Simulation summary

Mo deposition on an Mo(110) substrate by thermal ALD with sequential exposures to MoOCl4 and then B2H6, doses: 10 Pa for 2 s then 100 Pa for 10 s, with 5 s purges by a mean-field microkinetic model on r²SCAN+rVV10//rev-vdW-DF2 (worse than guessing on published processes) (remark: this model missed its lab check; saturation is unsure, as dense layers rebuild the surface; no growth of Mo, with solid B2O3 favoured; that may be false, as this functional puts deposition too far uphill) -> net per-cycle Mo growth at 100 °C 0.00 atoms/nm²